Q: What does PET-OMat-S (machine-learned potential) give for Co₄Ni₂PdPt in Pm?
A: The ΔE_mix vs. P3m1 NiCo₂Pd and P3m1 NiCo₂Pt is -1.657 meV/atom.